DFT results

InAl2BAs4 (Cm); LAK; calculated energy gap: 0.47 eV
GeSeTe, isolated sheet, biaxial strain ε∥ = -0.5%; r2SCAN; average nearest-neighbour interatomic distance: 2.650 Å; out-of-plane distance between the outermost atoms: 3.269 Å; shortest center-to-vertex distance in the Te coordination polyhedron: 2.806 Å; longest Te bond length in the first coordination shell: 2.806 Å
V3AlN2 (P6_3/mmc, no. 194); r2SCAN+rVV10; cell volume per atom: 10.6 A^3/atom
C6H10N2O4 (Ibam, no. 72); MGGAC; calculated energy gap: 1.86 eV
HfSSe (P6_3mc, no. 186); r2SCAN+rVV10; B0: 37 GPa
PNO2F6 (C2/m); rev-vdW-DF2 (remark: doubtful); directional harmonic mean hole mass ⟨1/mh*⟩⁻¹: 9.158 m_e
CuHg2GaSe4 (Ama2); mBEEF (remark: doubtful: it includes the strain energy of another functional's geometry); formation energy from the elements: -0.34 eV atom⁻¹
Pb3Sn3S4Se2 (P3m1), -3% uniaxial strain along [11-20], other dimensions held; CAM-B3LYP (remark: doubtful: it relaxed to a cell whose proportions differ from the given one's by over 8%); calculated energy gap: 2.76 eV